Formula	Case	Method	Remark	Result
gas-phase dissociative ionization e⁻ + SnCl2(NHMe2) → SnCl2 + HNMe2⁺ + 2 e⁻	-	B2GP-PLYP-D3(BJ)//ωB97X-D3(BJ)	not checked against measurements	thermochemical threshold energy at 0 K 9.38 eV
am-InGaZnO₄ with a surface OH concentration of 6.9 per nm²	surface In atom (bonded to 4 O, and to 2 F of the adsorbate; 1.3 Å below the adsorbate-free surface's top heavy atom) beside reacted MoF6 (turned into F6MoO (with O from the slab, on In and Zn)), coverage 0.86 per nm²	HSE06 ΔSCF on r2SCAN+rVV10 geometries	its lab check passed, but had no case like this; one small patch, and a learned potential made the glass; the surface is metastable, as it has a lower form; other products may be lower	core-level In 3d5/2 binding-energy shift (relative to the substrate's own line) 0.94 eV
pristine RuAl(110)	Cl atom (bonded to Mo, and to Ru of the surface) of intact adsorbed MoO2Cl2, coverage 1.00 per nm²	r2SCAN on r2SCAN+rVV10 geometries	partly dissociated, with a bond stretched by over 18%; at best metastable, as a reacted form is lower	Bader charge of Cl (ground state) -0.52 e; Bader charge of Cl (with the core hole, counting its charge) -0.03 e; adsorbate's gain of Bader electrons with the core hole (which overstates the charge transfer) 0.67
otherwise H-terminated Si(110)	band of the antisymmetric stretch of H bonded to two Si (one mode per cell) at the reacting site after the step Si2H5* → SiH* + SiH4(g) (at two bonded surface atoms (Si-Si2H5 and Si-H)), 1.3 nm² cell	r2SCAN+rVV10	the product may have lower forms	harmonic wavenumber 1332 cm-1; harmonic wavenumber with D in place of H 944 cm-1
reaction Rh(CH₂CHCH₂)₃(g) + 3/2 CH₃CH(CH₃)OH(g) → Rh(s) + 3/2 CH₃C(CH₃)O(g) + 3 CH₃CHCH₂(g)	-	CCSD(T) with measured sublimation enthalpies	-	reaction enthalpy at 298 K -1.03 eV
the gas-phase dissociative electron attachment e⁻ + MoOBr → MoBr⁻ + O	-	CCSD(T)//ωB97X-D3(BJ)	not checked against measurements; some of this molecule's thresholds have a large triples correction	thermochemical threshold energy at 0 K 4.94 eV
niobium at the Σ7 (321)[1̄11] symmetric tilt grain boundary in body-centered cubic molybdenum	substituting on the most open Mo site, one solute atom per 0.93 nm²	r2SCAN	this method missed its lab check	segregation energy from a substitutional site in bulk Mo (negative if bound) -0.28 eV
amorphous Al2O3 with 7.2 OH per nm²	reaction O-H* + Mo(NtBu)2(NMe2)2 → O-Mo(NtBu)2(NMe2)* + HNMe2 (Mo(NtBu)2(NMe2)2 = bis(tert-butylimido)bis(dimethylamido)molybdenum) at a full inhibitor layer of butylphosphonic acid (bound by BuPO3H2 + OH* → PC4H10O3* + H2O; 5.4 per nm²), 1.11 nm² cell	optB88-vdW//r2SCAN+rVV10	not checked against measurements; crowded by its periodic images; from a constrained structure, not a true saddle; one patch of a glass that a learned potential made; the reference layer relaxed to a lower form; the slab has a lower form	activation barrier (from the adsorbed state) 18.98 eV